Task: estimate the DFT-LDA result for ordered CuIn0.5Al0.5Se0.5S1.5 (space group P1).
Answer: me* 0.11 mₑ

Task: estimate the r2SCAN meta-GGA result for InB4PAs4 (space group I-4).
Answer: me* 0.34 mₑ

Task: estimate the WC result for Ga3BP4 (space group R3m).
Answer: me* 0.25 mₑ

Q: What does DFT (PBEsol) give for LiIn4F5 (space group I4/m)?
A: The me* is 0.24 mₑ.

Q: What does PBEsol+D3(BJ) give for CsKCaH4 (space group I4mm)?
A: The me* is 0.72 mₑ.

Q: What does r²SCAN+rVV10 give for CaPbSO6 (space group P312)?
A: The me* is 0.44 mₑ.

Task: estimate the LAK result for Rb2KTlI4 (space group P2/m) (remark: doubtful).
Answer: me* 0.53 mₑ

Q: What does r²SCAN+D3(BJ)-ATM give for Na2SiS3 (space group Cmc21)?
A: The me* is 0.76 mₑ.

Task: estimate the HSE06 hybrid DFT result for CsLaSeTe (space group R3m).
Answer: me* 0.51 mₑ

Q: What does DFT (PBEsol) give for NbRuAs (space group F-43m) (remark: doubtful: the gap is so narrow that the bands may be inverted)?
A: The me* is 0.28 mₑ.

Q: What does r2SCAN meta-GGA give for Zn4S2SeTe (space group R3m)?
A: The me* is 0.16 mₑ.

Q: What does DFT (PBEsol) give for Cs3K3Br2ClI3 (space group Cm)?
A: The me* is 0.35 mₑ.

Task: estimate the r2SCAN meta-GGA result for RuBiSe (space group P21/c).
Answer: me* 0.49 mₑ

Task: estimate the DFT-LDA result for ordered CsBaAs0.5Sb0.5 (space group P4mm) (remark: doubtful).
Answer: me* 0.27 mₑ

Task: estimate the SOGGA11 result for In3Al4Sb7 (space group R3m).
Answer: me* 0.33 mₑ

Q: What does PBEsol+D4 give for CsLiH2 (space group R3m)?
A: The me* is 0.58 mₑ.

Q: What does r2SCAN meta-GGA give for CaCdO2 (space group R-3m)?
A: The me* is 0.31 mₑ.

Q: What does r2SCAN meta-GGA give for Li2TeF6 (space group P-31m) (remark: doubtful)?
A: The me* is 1.68 mₑ.

Task: estimate the DFT (PBEsol) result for Sr6ZrSe8 (space group Fm-3m).
Answer: me* 0.64 mₑ

Q: What does r2SCAN meta-GGA give for Be3CdS2Se2 (space group R3m)?
A: The me* is 0.39 mₑ.

Task: estimate the rev-vdW-DF2 result for InGeBiS (space group P3m1) (remark: doubtful: the gap is so narrow that the bands may be inverted).
Answer: me* 0.19 mₑ

Q: What does r²SCAN+D4 give for ordered Cs0.5Li0.5I (space group P4/nmm)?
A: The me* is 0.76 mₑ.

Task: estimate the DFT (PBEsol) result for LaCuO2 (space group P63/mmc).
Answer: me* 0.83 mₑ

Task: estimate the LAK result for RbAlGeBr6 (space group P312).
Answer: me* 0.67 mₑ